Simulation summary

In segregant at the Σ11 (113)[1-10] STGB in fcc Cu, substituting for Cu 2.2 Å from the boundary plane, one solute atom per 0.85 nm² by r²SCAN (remark: this method missed its lab check) -> energy of the segregated solute minus that of the solute on a substitutional site in bulk Cu -0.10 eV